## Hg4ZnTe5 (R3m)
GW (G₀W₀@HSE06) results
computed least direct gap: 0.26 eV
quasiparticle weight at valence top: 0.74
quasiparticle weight at conduction bottom: 0.76

## SrNa2P4O12 (P4/nbm)
DFT (r2SCAN) results
distance to the next valence band: 0.07 eV

## Ga3Mn2Sc4C3 (C2/c)
DFT (r2SCAN) results
formation energy: -0.5 eV/atom

## Zn2AgRh (P4/mmm)
DFT (r2SCAN) results
colour CIELAB (L*): 81
colour CIELAB (a*): -2
colour CIELAB (b*): 8
colour CIELAB (C*): 8